DFT results

Q: What does r2SCAN on r2SCAN+rVV10 geometries give for a surface Ti atom (bonded to 5 N, and to Si of the adsorbate; level with the adsorbate-free surface's top heavy atom) beside the adsorbed product of the step SiMe2(NMe2)2 → SiMe2(NMe2)* + NMe2* on pristine TiN (100) facet (surface coverage 0.86 nm⁻²) (remark: the product may have lower forms)?
A: The Ti Bader charge (ground state) is 1.79 e and the Bader charge of Ti with the core hole (hole charge included) is 1.40 e.

Task: estimate the transition-state theory on HSE06-D3(BJ)//r2SCAN+rVV10 result for the reaction TiBr4 → TiBr3* + Br* (opening one of the surface's Si-Si bonds) on Si(100)-(2×1), with one H on each dimer atom (1.18 nm² cell, gas at 10 Pa) (remark: r2SCAN+rVV10 missed its lab check on sticking probabilities; the product can fall back, so it assumes a further step that takes 1 s; with estimated vibrations).
Answer: log10 of the site-normalised net rate (s⁻¹) at 150 °C, parallel reactions not considered -14.3, log10 of the site-normalised net rate (s⁻¹) at 250 °C, parallel reactions not considered -14.2, log10 of the site-normalised net rate (s⁻¹) at 350 °C, parallel reactions not considered -14.1 and log10 of the site-normalised net rate (s⁻¹) at 450 °C, parallel reactions not considered -14.1

Q: What does PBEsol on HSE06 geometries give for the Ti_Si–V_C center in 4H-carborundum (4H polytype, charge +1, spin 1/2, on the hexagonal site of C and the quasi-cubic site of Si, about Cs symmetry, nucleus: Ti with 3 C at 2.00 to 2.13 Å, part of the defect and with the most spin) (remark: transition-metal guests' couplings missed their lab check; much of the isotropic part may be the PAW potential's error; the orbital term is left out, and may be large)?
A: The ⁴⁷Ti isotropic hyperfine coupling constant is 4.08 MHz.

Q: What does DFT-r2SCAN give for a Zn atom (neighbours O at 1.91, 1.93, 2.00 and 2.16 Å; H at 1.67 Å; nearest metal Zn at 2.81 Å; 1.67 Å from the defect) at interstitial H (charge 0; as H on metal; nearest metals Zn at 1.7 Å, Zn at 1.7 Å, Ga at 2.8 Å, In at 3.1 Å and In at 3.2 Å) in amorphous InGaZnO4 (cooled at 3 K/ps) (remark: a learned potential made the glass; the structure isn't a minimum in HSE06; the isotropic part lacks core polarization; this form is never the stable one in HSE06)?
A: The a_iso(⁶⁷Zn) is -58.8 MHz, the principal ⁶⁷Zn hyperfine coupling constant of smallest magnitude is -47.7 MHz, the intermediate-magnitude principal value of the ⁶⁷Zn hyperfine tensor is -49.6 MHz and the largest-magnitude principal value of the ⁶⁷Zn hyperfine tensor is -79.0 MHz.

Task: estimate the PBEsol ΔSCF on r2SCAN+rVV10 geometries result for a surface O atom (bonded to 2 Al; 4.2 Å below the adsorbate-free surface's top heavy atom) beside intact adsorbed ZrCl4 on a-Al2O3 (7.2 F/nm²) (surface coverage 0.90 nm⁻²) (remark: its lab check passed, but had no case like this; one small patch, and a learned potential made the glass; the surface is metastable, as it has a lower form; a bond of the surface opens).
Answer: O 1s XPS peak position on a binding-energy scale zeroed at the adsorbate-free surface's vacuum level and calibrated with one measured line 537.25 eV and O 1s core-level shift with respect to the substrate line -0.49 eV

Q: What does RPBE//r2SCAN+rVV10 give for a full inhibitor layer of acetic acid (bound by AcOH → C2H3O2* + ½ H2) on clean Co(0001) surface (inhibitor coverage 6.8 nm⁻² (molecules), 1.47 nm² cell) (remark: r2SCAN+rVV10 missed its lab check on layers' densities and losses)?
A: The average reaction energy per molecule is 0.24 eV and the reaction energy of putting back the most weakly held molecule is 1.12 eV.

Q: What does LAK ΔSCF on r2SCAN geometries give for a Zn atom (neighbours O at 1.94, 1.96 and 2.10 Å; H at 1.57 Å; nearest metal Zn at 2.82 Å; 1.57 Å from the defect) at an O vacancy holding one H (charge -1; as H on metal; the missing O was bonded to 1 In and 3 Zn; nearest metals In at 1.4 Å, Zn at 1.8 Å, Zn at 2.1 Å, Zn at 2.7 Å and Zn at 3.3 Å) in amorphous In-Zn mixed oxide with a molar In-to-Zn ratio of 1:3 (remark: not checked against measurements; a learned potential made the glass; it may ionize in a larger cell; metals trap two of the electrons, and in HSE06 such forms are almost never as stable as charge +1; without the cell's charged background, about 0.2 eV higher per unit of positive charge)?
A: The ΔE_B(Zn 2p) with respect to the pristine-film Zn average is -0.12 eV.

Task: estimate the scalar-relativistic ωB97M-V result for the Co + Cs system (two neutral atoms in free space) (lowest state found, referenced to the free atoms) (remark: not checked against measurements).
Answer: pair potential V(r) at r = 2.2 Å 0.488 eV and pair potential V(r) at r = 2.4 Å -0.189 eV

Task: estimate the ωB97M-V//ωB97X-D3(BJ) result for the gas-phase ion-pair formation e⁻ + Hacac → acac⁺ (rearranged) + H⁻ + e⁻ (parent molecule: acetylacetone (enol), acac: the neutral radical of the acetylacetonato ligand) (remark: not checked against measurements).
Answer: thermochemical threshold E_th(0 K) 11.56 eV

Q: What does r2SCAN on r2SCAN+rVV10 geometries give for the 6-cation-layer unsupported (010) slab of polar Pmn2_1 HfO2 (indices defined for lattice constants 3.4, 5.1, 3.8 Å, nothing adsorbed) (remark: not checked against measurements)?
A: The γ_surf (mean of both faces) is 1.04 J m⁻², the total energy relative to the bulk m-phase (P21/c) is 404.3 meV per cation, the relative energy of the parent bulk polymorph, referenced to bulk monoclinic P21/c is 125.0 meV per cation and the magnitude of the vacuum-level step across the film is 0.00 eV.

Q: What does DFT-r2SCAN give for an In atom (bonded to 6 O; 3.88 Å from the defect) at an O vacancy holding one H (charge +1; as H on metal; the missing O was bonded to 1 In and 3 Zn; nearest metals Zn at 2.0 Å, Zn at 2.1 Å, Zn at 2.4 Å, In at 2.5 Å and In at 3.0 Å) in a-InGaZnO (In:Ga:Zn = 3:1:1) (remark: such values missed their lab check, which had only other elements; a learned potential made the glass; the sign means little, as η is near 1)?
A: The nuclear quadrupole interaction constant C_Q(¹¹⁵In) is -180 MHz and the quadrupole asymmetry parameter η is 0.94.

Q: What does ωB97M-V//PBE0-D3(BJ) give for the gas-phase reaction SnCl3(OMe) → SnCl2(OMe) + Cl?
A: The BDE at 298 K is 352.6 kJ/mol, the ΔG_r at 298 K and 1 bar is 310 kJ/mol, the ΔG_r at 500 K and 1 bar is 280 kJ/mol and the ΔG_r at 700 K and 1 bar is 251 kJ/mol.

Task: estimate the DFT-PBEsol result for NaGe6As6 (C2/m) (structure optimized with r2SCAN, axes chosen so that a > c > b).
Answer: average Fermi velocity 4.78 ×10⁵ m/s

Task: estimate the RPBE result for 7.5 Cl atoms per nm² between two MnP-type PtSi(010) crystals (sequence from the lowest layer up, close-packed atomic rows parallel to each other) (remark: the same calculation in r2SCAN missed its lab check; an idealized interface; the parted faces rebuild; a small or negative work is unsure; a lower structure may exist).
Answer: work of separation for the easiest cleavage plane 0.03 J m⁻²

Task: estimate the transition-state theory on r2SCAN-D4//PBE0-D3(BJ) result for the gas-phase reaction TiCp(NMe2)3 + H2O → Ti(NMe2)3(OH) + CpH (remark: not checked against measurements; the barrier from the reactants' complex may be much higher).
Answer: log10 of the reaction frequency per molecule (s⁻¹) in 100 Pa of co-reactant at 200 °C -4.9, log10 of the reaction frequency per molecule (s⁻¹) in 100 Pa of co-reactant at 300 °C -3.7 and log10 of the reaction frequency per molecule (s⁻¹) in 100 Pa of co-reactant at 400 °C -2.8

Q: What does r2SCAN-D4//PBE0-D3(BJ) give for the gas-phase reaction CH3Br → CH2Br + H?
A: The BDE at 298 K is 399.3 kJ/mol.